DFT results

At the DFT-r2SCAN level, CuFeO(PO4) (Pnma) shows a shear modulus of 56 GPa and a modulus of elasticity of 149 GPa.
In experiments on Sr3Ga3NbSi2O14 (P321), the density is 4.65 g/cm³ (langasite type, single crystal, 298 K). According to DFT-r2SCAN, langasite-type Sr$_3$Ga$_3$NbSi$_2$O$_{14}$ has a crystal density of 4.63 g/cc, an E$_{hull}$ (compound itself excluded from the hull) of -15 meV/atom and an E$_{coh}$ per atom of 5.91 eV atom⁻¹.
According to DFT-r2SCAN, Fe$_5$Al$_4$ (No. 139) has a volume of 12.9 Å^3/atom.
According to PBEsol+DMFT at 600 K with a fixed double counting, D03 Fe$_3$Ga (double counting: fixed, bands: pbesol, kelvin: 600) has a magnetic-ion contribution to the states at the poorer edge of the DMFT gap (0 if there is no gap or a wide band sets it) of 0.00 % and an average long-lived magnetic moment of the Fe atoms from DMFT of 1.34 μB.
At the DFT-HSE06 level, Ra$_2$HBr$_2$F (No. 129) shows a calculated minimum direct energy gap of 4.94 eV.
At the r²SCAN+rVV10 level, the (102) surface of chalcopyrite ZnSnAs2 (I-42d) shows a surface energy σ of 0.83 J m⁻².
At the DFT-r2SCAN level, Zr3Pd4Sb4 (I-42m) shows a formation energy of -0.83 eV atom⁻¹.
According to diffusion Monte Carlo on cohesion (with LDA's fixed nodes), Cs$_2$SiF$_6$ (No. 225) has an atomisation energy per atom calculated with diffusion QMC of 4.75 eV atom⁻¹.
At the DFT-r2SCAN level, Bi2Ga4O9 (Pbam) shows a net magnetic moment μ of 0.00 μB/atom.
At the r²SCAN+U level, FeAlO$_3$ (No. 148) shows a shear modulus of 118 GPa and a modulus of elasticity of 303 GPa.
At the DFT-r2SCAN level, trigonal TbFe2Al (No. 164) (remark: 4f moments left out) shows a net magnetic moment μ of 1.08 μB/atom.
At the DFT-r2SCAN level, Ca$_4$P$_6$O$_{19}$ (No. 2) shows a net magnetic moment μ of 0.00 μB/atom.
At the DFT-r2SCAN level, CoAl$_3$O$_6$ (No. 146) shows a bulk modulus B$_0$ of 259 GPa.
According to DFT-r2SCAN, HfZn$_3$Ga$_3$ (No. 166) has a formation energy of -0.19 eV atom⁻¹.
At the r²SCAN+rVV10 level, Zn$_2$Al$_2$S$_5$ (No. 4) shows a formation energy of -1.14 eV atom⁻¹.
According to DFT-r2SCAN, CuAsSe(100) surface (No. 60) has an E$_{vac}$ − E$_{VBM}$ of 4.52 eV.
According to DFT-r2SCAN, La2Ni3P4 (P-4m2) has a formation energy of -1.10 eV atom⁻¹.
According to DFT-r2SCAN, TiTa$_5$C$_6$ (No. 12) has a bulk modulus B$_0$ of 327 GPa.
According to DFT-r2SCAN, FeAl$_5$ (No. 140) has a volume of 15.7 Å^3/atom.
According to DFT-HSE06, BaSrYBiO$_6$ (No. 216) has a calculated minimum direct energy gap of 3.97 eV.
According to DFT-r2SCAN, PrCuGe$_2$ (No. 63) has a crystal density of 7.43 g/cc, an E$_{hull}$ (compound itself excluded from the hull) of -1 meV/atom and a D(E$_F$) of 0.22 per eV per atom.
At the r²SCAN+rVV10 level, Ge$_3$TeSe$_2$ (No. 156) shows a crystal density of 5.75 g/cc, an E$_{hull}$ (compound itself excluded from the hull) of 55 meV/atom and an E$_{coh}$ per atom of 3.48 eV atom⁻¹.
At the DFT-HSE06 level, AlSiTe3 (P-31m) shows a calculated minimum direct energy gap of 1.86 eV and a calculated SOC-corrected band gap of 1.46 eV.
As measured, CoGa2O4 (Fd-3m) has an optical gap of 3.55 eV (spinel, single crystal, pseudo-direct, optical absorption). At the G₀W₀@r²SCAN level, CoGa2O4 (Fd-3m) (start: r²SCAN) shows a r2SCAN+G0W0 band gap of 3.06 eV, a G0W0/r2SCAN lowest spin-allowed direct bandgap of 3.27 eV, a splitting between majority- and minority-spin conduction band minima in r²SCAN-based G0W0 of 0.00 eV and an exchange splitting of the valence band maximum from G₀W₀ on top of r²SCAN of 0.00 eV.